MoTaAsP in #44 by MS-B86bl (remark: doubtful: it includes the strain energy of another functional's geometry) → heat of formation -0.57 eV per atom
GaInO<sub>3</sub> II, strained +1.12% in shear between [11-20] and [0001] by DFT-HSE06 → theoretical VBM–CBM gap 3.28 eV; vs measured: unstrained GaInO3 (β-Ga2O3 type, C2/m): band gap 3.3 eV (approximate)